{"compound": "Ga2In4N5As", "space_group": "P1", "system": "neutral native Ga interstitial, calculated in a cell of 24 atoms", "method": "rev-vdW-DF2", "remark": "doubtful: a label or description may not fit the structure that was computed", "average DOS within approximately ±0.4 eV of the Fermi level [states/eV per atom]": 0.163}
{"compound": "ZnAg3Y4(110) slab", "space_group": "P4/mmm", "system": "film thickness 7.5 Å", "method": "PBEsol", "remark": "doubtful", "average DOS within approximately ±0.2 eV of the Fermi level [states/eV per atom]": 0.974}
{"compound": "Mg3Au2Ge4", "space_group": "C2/m", "method": "MACE-MPA-0 (machine-learned potential)", "formation energy per atom [eV per atom]": -0.20}
{"compound": "YCd2BiO6", "space_group": "R3", "system": "Ti substituting for Bi, 1 in 4", "method": "r2SCAN", "unit-cell parameter a [Å]": 5.648, "c-axis lattice parameter [Å]": 14.82, "mean distance between the dopant and its 6 nearest neighbours [Å]": 2.004, "ΔV_atom/V_atom [%]": -1.820}
{"compound": "RbK2ReO4", "space_group": "I-4", "method": "SCAN+rVV10", "cell volume per atom [Å3/atom]": 18.7}
{"compound": "Ta2W3Mo2", "space_group": "C2/m", "system": "Hf substituting for Ta, 1 in 8", "method": "PBEsol", "substitution energy [eV]": 0.64}
{"compound": "CaZn2Sb2", "space_group": "P-3m1", "system": "(10-11) surface, 10.2 Å film", "method": "r2SCAN", "surface energy γ [J/m²]": 0.35}
{"compound": "PdMoTa2(110) slab", "space_group": "P4/mmm", "system": "film thickness 9.1 Å", "method": "HSE06", "theoretical bandgap energy [eV]": 0.00}